Simulation summary

| crystal | space group | system | functional | remark | result |
|---|---|---|---|---|---|
| WSi2C3 | P3m1 | - | GGA-PBEsol | - | bulk modulus 232 GPa |
| ordered Mg0.75Hg0.25S | P-43m | +1% biaxial strain in the (110) plane | vdW-DF-cx | - | volume 24 Å³ per atom |
| AgTaO3 | R-3 | - | GGA-PBEsol | - | calculated band gap 2.2 eV |
| ordered Mg0.5Hg0.5O | R-3m | - | HSE06 hybrid DFT | - | calculated smallest direct gap 3.679 eV |
| calcium beryllium zinc oxide CaBeZn2O4 | I-42m | - | PBE0 | - | calculated smallest direct gap 4.636 eV; shear modulus (Hill average) 40.38 GPa; Young's modulus (Hill average) 107.7 GPa; elastic constant C11 269.9 GPa; elastic constant C12 108.8 GPa; elastic constant C13 121.9 GPa |
| ordered Hf0.5Zr0.5S2 | P2/m | -0.8% biaxial strain in the (001) plane | vdW-DF-C09 | - | calculated smallest direct gap 0.954 eV |
| KIrS2 | P-3m1 | - | HSE12 | - | calculated band gap 2.8 eV |
| LaGa6Si | P4/mmm | - | HSE06 hybrid DFT | without LO-TO splitting | highest zone-center phonon 261 cm⁻¹ |